Calculated properties

## amorphous InGaZnO4 with 6.9 OH per nm², band of the antisymmetric C-H stretch of CH3 bonded to C (4 modes per cell) at the reacting site before the step O-SiH2(NEt2)* + H2O → O-SiH2(OH)* + HNEt2 (earlier: SiH2(NEt2)2 binds at O-H and loses NEt2 as HNEt2), 1.2 nm² cell
rev-vdW-DF2 results
remark: such values missed their lab check in r2SCAN+rVV10; one small patch, and a learned potential made the glass
intensity-weighted centroid of the harmonic frequencies: 3009 1/cm

## reaction Ru(chd)(CO)3* → Ru(chd)(CO)2* + CO* on Ru(10-11), chd: 1,3-cyclohexadiene
rev-vdW-DF2 results
remark: this method missed its lab check; no saddle, as the path falls straight to the products
energy barrier of the proposed pathway from the adsorbed reactant: 0.17 eV
maximum energy along the proposed reaction path, relative to the gas-phase reactant: -4.31 eV

## bare Ni(111), ordered monolayer of the alkyne C10H18 (R-C≡CH → RCC* + ½ H2, R = octyl), 5.5 molecules per nm², 2 per cell
r2SCAN+rVV10 on rev-vdW-DF2 geometries results
remark: this kind of calculation missed its lab check; such changes were mostly too negative
work function change upon coating: -1.28 eV

## amorphous indium zinc oxide with an atomic In:Zn ratio of 1:1, In atom (neighbours O at 2.09, 2.10, 2.15, 2.15 and 2.20 Å; nearest metal Zn at 2.99 Å; 2.35 Å from the defect) at an O vacancy (charge +2; the missing O was bonded to 4 In; nearest metals In at 2.2 Å, In at 2.3 Å, In at 2.4 Å, In at 2.8 Å and Zn at 3.2 Å)
r2SCAN meta-GGA results
remark: not checked against measurements; a learned potential made the glass; without the cell's charged background, about 0.2 eV higher per unit of positive charge; with the core hole its sign may differ
initial-state In 1s core-level binding energy shift relative to the In average in the defect-free film: 0.32 eV
initial-state In 1s core-level binding energy shift relative to the same atom in the defect-free structure: 0.63 eV

## CoSi2 (No. 225), free-standing 1.13 nm thick (110) film, 6-atomic-layer slab, ordered Cl adsorption on the top side at a coverage of 5 × 10¹⁴ atoms/cm², conduction along [001] at 300 K
PBEsol on rescaled r2SCAN geometries results
remark: not checked against measurements
width-normalized ballistic conductance at ΔEF = -0.2 eV: 5.37 G₀/nm
width-normalized ballistic conductance at ΔEF = -0.1 eV: 5.43 G₀/nm
width-normalized ballistic conductance at ΔEF = +0.1 eV: 4.85 G₀/nm
width-normalized ballistic conductance at ΔEF = +0.2 eV: 5.44 G₀/nm

## a-In–Ga–Zn–O with cation ratio In:Ga:Zn = 3:2:1, O atom (bonded to 1 In and 2 Ga at 1.87 to 2.16 Å), defect-free, melt-quenched sample 3
HSE06 on r2SCAN geometries results
remark: such values missed their lab check; a learned potential made the glass
¹⁷O C_Q: 5.57 MHz

## diffusion of the interstitial H along the coincidence interface of Al-terminated θ-CuAl2(001) with O-terminated α-quartz SiO2(0001), 3:5 coincidence cell, rotation angle 15°, SiO2 strained by 3.5% and -0.4%
DFT (PBEsol) results
remark: the same calculation in r2SCAN missed its lab check; an idealized interface
migration energy along [010]: 0.94 eV
migration energy along [-100]: 0.94 eV
excess migration barrier over bulk for the easiest direction: 0.93 eV
migration barrier in the easiest direction minus the bulk's, plus the segregation energy: 0.26 eV

## Al3Ni2 (No. 164), free-standing 1.11 nm thick (10-10) film, atomic layers: 10, termination: Al on both faces
RPBE on rescaled r2SCAN geometries results
g(EF), electronic density of states per atom at the Fermi level: 0.277 states/(eV atom)

## gas-phase ion-pair formation e⁻ + BMe2(CH2SiMe3) → BMe(CH2SiMe3)⁺ + CH3⁻ + e⁻
CCSD(T)//ωB97X-D3(BJ) results
remark: not checked against measurements
thermochemical threshold Eth(0 K): 9.85 eV

## 4H-SiC (No. 186), nearest-neighbor Ge_Si–Al_Si pair, 4H polytype, charge 0, spin 1/2, on the hexagonal site of Si and the hexagonal site of Si, about C1 symmetry, nucleus: C with 3 Si at 1.85 to 1.87 Å and 1 Al at 2.01 Å, with the most spin
HSE06 hybrid DFT results
remark: probably depends on the cell's size
isotropic HFCC for ¹³C: 15.4 MHz
axial component b of the carbon-13 hyperfine tensor (A∥ = a + 2b): 18.1 MHz
N↑ − N↓ in the atom's Voronoi cell: 0.174 electrons
s-projected spin magnetization within the atom's PAW sphere: 0.005 electrons
PAW-sphere p spin population of the atom: 0.102 electrons

## silicon (amorphous, hydrogenated, 10 at.% H, cell formula H12Si108), reaction Si-Si + CH3OH → Si-OCH3 + H-Si of one molecule with one Si-Si bond, representative site, bond length 2.38 Å, first shell of attacked Si: 4 Si, first shell of leaving Si: 4 Si at 96°, 110°, 131° to the bond
PBE0-D3(BJ) on r2SCAN+rVV10 geometries results
remark: the same calculation in r2SCAN+rVV10 missed its lab check on reaction energies; a learned potential made the glass; some cells of the glass have a lower form; the search may have missed a lower form
product-state energy with the free molecule plus empty glass as the zero of energy (negative = more stable): 1.73 eV

## (100) face of β-ZrF4, ligand transfer F* + SiBr4 → Br* + SiFBr3, which hands Br to a top Zr atom (originally bonded to 6 F), 1.54 nm² supercell
transition-state theory on RPBE//r2SCAN+rVV10 results
remark: r2SCAN+rVV10 missed its lab check on barriers
log10 r (r in s⁻¹ per free site) from the gas phase at 1 Torr, 150 °C: -23.6
log10 r (r in s⁻¹ per free site) from the gas phase at 1 Torr, 250 °C: -19.2
log10 r (r in s⁻¹ per free site) from the gas phase at 1 Torr, 350 °C: -16.1

## near-interfacial O_i defect in an a-HfO2/a-InGa3Zn2O8 stack, 2.5 Å into the amorphous HfO2 layer from interface #1, charge-+2 geometry bonded to 2 Hf + 1 O, charge--2 geometry bonded to 3 Hf + 1 Zn
HISS results
remark: one site in one model; a metastable level in HSE06; the defect moves or rebonds away from this site; its depth differs with its charge; the same calculation in HSE06 missed its lab check
thermodynamic charge-state transition energy (+2/+1) measured from the valence band top of amorphous InGa3Zn2O8: 1.99 eV

## ZrB2 (P6/mmm), Fe migration by the vacancy mechanism, on Zr's site, paired with a vacancy of Zr, rich limits set by the pure elements or spontaneous vacancies, ignoring other compounds
PBEsol on r2SCAN geometries results
remark: the same calculation in r2SCAN missed its lab check; may not be converged with the cell's size; diffusion in real samples may be far faster
activation energy of diffusion with equilibrium vacancies, Zr-rich: 10.46 eV
activation energy of diffusion with equilibrium vacancies, B-rich: 7.22 eV

## gas-phase reaction Ta(CH3O)2Cl3 + CH3OH → Ta(CH3O)3Cl2 + HCl
ωB97M-V//ωB97X-D3(BJ) results
Eckart tunnelling correction κ for the highest-energy TS at 100 °C: 1
Eckart tunnelling correction κ for the highest-energy TS at 200 °C: 1
Eckart tunnelling correction κ for the highest-energy TS at 300 °C: 1
Eckart tunnelling correction κ for the highest-energy TS at 400 °C: 1

## unsupported 6-cation-layer (111) slab cleaved from ferroelectric o-ZrO2 (Pca21), silicon substituted for zirconium in the surface cation layer on the negative polar side, 1 per 92 Å² (1×2) cell, each cell with 2 OH⁻ added on the positive side and 2 H⁺ on the negative, polar axis along c
r2SCAN on r2SCAN+rVV10 geometries results
remark: not checked against measurements; sensitive to the arrangement of H
doping-induced shift of the vacuum level at the positive polar face relative to that at the negative polar face: -0.29 eV